* gaseous CuFCl, name: chlorofluorocopper: binary-encounter-Bethe (BEB) theory on Hartree-Fock orbitals with an ωB97M-V threshold (remark: not checked against measurements; Hartree-Fock's electronic state may differ from DFT's) total electron-impact ionization cross section Q_ion(12 eV) 0.0386 Å², total electron-impact ionization cross section Q_ion(15 eV) 0.678 Å², total electron-impact ionization cross section Q_ion(20 eV) 2.04 Å², total electron-impact ionization cross section Q_ion(30 eV) 4.10 Å², total electron-impact ionization cross section Q_ion(50 eV) 6.03 Å², total electron-impact ionization cross section Q_ion(70 eV) 6.63 Å²
* lone Ti adatom on an octahedrally coordinated (1T) HfS2 monolayer: rev-vdW-DF2 (remark: the same calculation in r2SCAN+rVV10 missed its lab check on barriers) lowest hopping diffusion barrier 1.152 eV
* wz-ZnO with a cation-site Be concentration of 33.3%, zero stress, one Zn32Be16O48 special quasirandom structure (SQS), single-domain: PBEsol (remark: not checked against measurements) elastic modulus C11 237 GPa, elastic modulus C12 119 GPa, elastic modulus C13 110 GPa, elastic modulus C33 254 GPa, elastic modulus C44 54 GPa
* transition state of the gas-phase reaction Si(CH3)2(N(CH3)2)2 + HOSiH2OSiH2OH → Si(CH3)2(N(CH3)2)(OSiH2OSiH2OH) + HN(CH3)2, singlet path; path: proton relay through the neighboring OH; second reactant: a molecular model of a pair of neighbouring silanols; surface modeled: silica: ωB97X-D3(BJ) forming Si–O bond length 2.04 angstrom, Si–O Mayer bond order (forming bond) 0.54, forming H–N bond length 1.17 angstrom, H–N Mayer bond order (forming bond) 0.61, forming H–O bond length 1.64 angstrom, H–O Mayer bond order (forming bond) 0.19
* the gas-phase dissociative ionization e⁻ + AsHI → AsI + H⁺ + 2 e⁻: ωB97M-V//ωB97X-D3(BJ) (remark: not checked against measurements) thermochemical onset at 0 K 16.21 eV
* decomposition of surface-bound SiClN(CH3)2 to surface-bound N(CH3)2 and SiCl on silicon-terminated tetragonal WSi2(112): RPBE//rev-vdW-DF2 (remark: not checked against measurements) reaction energy E_rxn, non-interacting separate adsorbates -0.30 eV
* a-Si3N4 with 4.3 NH2/nm² and 4.3 NH/nm², reaction RuO4 → RuO4* (in which the surface's Si-N bond parts) at a full inhibitor layer of 1,2,4-triazole (bound by triazole + NH2* → C2H2N3* + NH3; 3.4 per nm²), less one molecule per cell,, supercell area of 1.16 nm²: rev-vdW-DF2//r2SCAN+rVV10 (remark: not checked against measurements; from a constrained structure, not a true saddle; its edge-sharing tetrahedra may be unusually reactive; one patch of a glass that a learned potential made; the slab has a lower form) transition-state energy relative to the separated reactants 2.93 eV, energy barrier with respect to the adsorbed state 3.45 eV, inhibitor-induced shift in transition-state energy (inhibited minus uninhibited surface, each at its best site) 2.60 eV
* 4-atom Ru cluster on the Co(0001) surface, most stable cluster geometry obtained, surface reaction not included: r2SCAN+rVV10 (remark: this method missed its lab check; its magnetic state differs between methods) binding energy per atom relative to isolated adatoms (positive = bound) 0.39 eV, single-atom removal energy, referenced to an isolated adatom on the surface 0.73 eV, energy per atom above the bulk-metal reference 1.36 eV, binding energy per atom relative to free atoms (positive = bound) 5.31 eV, dissociation energy into adsorbed 2-atom and 2-atom clusters 1.01 eV
* otherwise H-terminated 4H-SiC(0001) with bilayer steps, reaction C2H4(g) → C2H4* (addition to dangling bonds; one C atom bonds to the bare site) at a bare C atom at a step's edge, next to an H-covered C atom, in-plane cell area 2.62 nm²: ωB97M-V//r2SCAN+rVV10 (remark: not checked against measurements) adsorption energy before reaction (negative if bound) -0.30 eV, E(product) − E(separated reactants) -0.56 eV
* monoclinic hafnium(IV) oxide in P21/c, No. 14, cobalt in an interstitial position, net spin moment: 0 μB for charge -1, 1 μB for charge -2: DD-r2SCAN (remark: one charge is never the lowest (negative U); such values missed their lab check) E_abs for electron photoemission to the conduction band from q = -2 (vertical) 2.60 eV
* TMS-functionalized SiO2(101) (α-cristobalite, 2.4 OTMS and 2.4 OH per nm²), band of the umbrella of CH3 bonded to Si (12 modes per cell), simulation cell of 1.6 nm²: PBEsol (remark: not checked against measurements; one of several forms of this termination; rough, from few k-points) IR intensity per cell summed over both in-plane directions 520 km/mol
* a-Al2O3 with a surface OH coverage of 7.2 per nm², MoO2Cl2 adsorbed on a full inhibitor layer of 1,2-ethanedithiol (bound by ethanedithiol + OH* → C2H5S2* + H2O; 2.7 per nm²), less one molecule per cell,, supercell area of 1.11 nm²: transition-state theory on HSE06-D3(BJ)//r2SCAN+rVV10 (remark: not checked against measurements; one patch of a glass that a learned potential made; the slab has a lower form; with estimated vibrations) Arrhenius activation energy of molecular desorption at 400 °C 1.63 eV, 250 °C rate constant for desorption as the intact molecule, as log10(k/s⁻¹) 3.1, 400 °C rate constant for desorption as the intact molecule, as log10(k/s⁻¹) 6.6, 550 °C rate constant for desorption as the intact molecule, as log10(k/s⁻¹) 8.8
* free-standing ZrO2 slab (parent phase: polar orthorhombic Pca21, orientation: (011), cation layers: 8), polar axis: c, adsorbed HF: 1 per face, cell area: 38 Å²: r2SCAN on r2SCAN+rVV10 geometries (remark: not checked against measurements; includes the effect of the field from its faces' net charge; it may have no barrier to the lower form; only metastable) surface excess energy per unit area relative to the parent crystal and gaseous HF at 0 K, averaged over both sides 0.645 J/m2, E_rel w.r.t. monoclinic P21/c bulk and HF(g) at 0 K 240.3 meV per cation
* exit-channel complex of the gas-phase TiCl4 + Al(C2H5)3 → Ti(C2H5)Cl3 + Al(C2H5)2Cl ligand exchange, multiplicity = 1: r2SCAN-D4//ωB97X-D3(BJ) (remark: not checked against measurements) H(298 K) − ΣH(free reactants, 298 K) -88.8 kJ/mol
* monoclinic Hf0.5Zr0.5O2 (P21/c) alloyed with Ge at 6.25% of the metal sites, Hf15Zr15Ge2O64 SQS supercell, one configuration, matched to the polar phase's (111) plane at +3% biaxial strain, own lowest-energy orientation: LDA (remark: not checked against measurements) mean static dielectric constant at fixed strain 19.9, static permittivity normal to the film at fixed strain, with its long axis at about 55° to the film's normal, its twofold axis at about 55° to the film's normal and the normal within its obtuse angle 19.7, direction-averaged optical permittivity 5.25, lowest principal low-frequency permittivity at constant strain, electronic plus ionic 16.3, middle eigenvalue of the static dielectric tensor at fixed strain 20.7, largest principal static dielectric constant at fixed strain 22.7
* a-InGaZnO4 (cooling rate 270 K/ps), O atom (bonded to 1 In, 2 Ga and 1 Zn; 3.94 Å from the defect) at interstitial H (charge -1; as a hydroxyl; nearest metals Zn at 2.6 Å, In at 2.6 Å, In at 2.7 Å, Ga at 3.0 Å and In at 3.4 Å): HSE06 on r2SCAN geometries (remark: such values missed their lab check; a learned potential made the glass; metals trap two of the electrons, and in HSE06 such forms are almost never as stable as charge +1) ¹⁷O quadrupole coupling constant (C_Q) 3.49 MHz
* copper dialuminide (CuAl2) in I4/mcm, No. 140, free-standing wire, 0.83 nm across and running along [001],, 18 atoms/cell, cell formula Al12Cu6, 300 K, I ∥ wire axis: RPBE on rescaled r2SCAN geometries (remark: not checked against measurements) conductance in the ballistic limit (Fermi energy shifted by -0.2 eV) 3.49 G₀, conductance in the ballistic limit (Fermi energy shifted by -0.1 eV) 4.09 G₀, conductance in the ballistic limit (Fermi energy shifted by +0.1 eV) 2.07 G₀, conductance in the ballistic limit (Fermi energy shifted by +0.2 eV) 2.05 G₀
* the reaction Al(CH3)2ClI* + ScI2* → Al(CH3)ClI* + Sc(CH3)I2* on Al/Sc-terminated Al3Sc(111): harmonic transition-state theory on optB88-vdW//rev-vdW-DF2 (remark: the same calculation in rev-vdW-DF2 missed its lab check on barriers; close to its periodic image, so may depend on the cell's size; the barrier may be too low, as DFT didn't follow the whole path; only an estimate, as no saddle converged) 300 °C reverse rate constant per site at unit coverages, log10(k/s⁻¹) -0.4
* osmium monosilicide (OsSi) in Pm-3m, No. 221, silicon vacancy defect: RPBE + defect scattering theory (remark: not checked against measurements; may not be converged with the cell's size; spin-orbit coupling would change it) dilute-limit defect resistivity per at.% 6.98 μΩ cm per at.%
* reaction SnH2F2(g) + e⁻ → SnHF2⁺(g) + H(g) + 2e⁻: PBE0-D3(BJ)//ωB97X-D3(BJ) (remark: not checked against measurements) thermochemical onset at 0 K 11.92 eV
* reactant complex of the gas-phase oxidative addition Rh(EtCp)(CO) + HCl → RhH(EtCp)Cl(CO), multiplicity = 1: ωB97M-V//ωB97X-D3(BJ) (remark: not checked against measurements) H(298 K) − ΣH(free reactants, 298 K) -62.3 kJ/mol
* gaseous RuH(CO)2, name: dicarbonylhydridoruthenium: ωB97X-D3(BJ) zero point energy (ZPE) 0.628 eV, lowest harmonic vibrational wavenumber 74 cm⁻¹, maximum harmonic wavenumber ν̃_max 2189 cm⁻¹
* [Zn(H2O)6]²⁺(aq) + NH3(aq) ⇌ [Zn(NH3)(H2O)5]²⁺(aq) + H2O: ωB97M-V/SMD//B3LYP-D4 with 12 explicit outer waters plus a DLPNO-CCSD(T) correction found without them (remark: the same calculation in ωB97M-V/SMD missed its lab check; the method's mean absolute error on like measurements is 2.3 log units) log10 of the complex formation constant at 25 °C 5.3
* van der Waals stack of 4 MoS2 monolayers in the order AbA, BcB, CaC, BcB, bottom-up stacking notation, uppercase anions: r2SCAN+rVV10 in-plane lattice parameter a constrained to the monolayer value 3.171 angstrom, ΔV (top vacuum − bottom vacuum) -56.0 mV, 2D polarization P_z (+z upward, normal to the layers) -0.496 pC/m